| Crystal | Case | Method | Remark | Log10 of the reaction probability per collision from the gas (300 °C, if the layer doesn't block it) |
|---|---|---|---|---|
| surface reaction NH3_ads → NH2_ads + H_ads on Mo(321) with 7.2 × 10¹⁴ cm⁻² of preadsorbed Cl | simulation cell of 1.11 nm² in the surface plane | harmonic transition-state theory on rev-vdW-DF2 | this method missed its lab check on clean surfaces' barriers; any barrier to entering the layer is left out | -1.2 |
| the reaction H2O* → OH* + H* on Ru(10-15) precovered with 1.8 PhEt per nm² | 1.69 nm² cell, PhEt: ethylbenzene | harmonic transition-state theory on r²SCAN+rVV10//rev-vdW-DF2 | the same calculation in rev-vdW-DF2 missed its lab check on clean surfaces' barriers; any barrier to entering the layer is left out | -1.3 |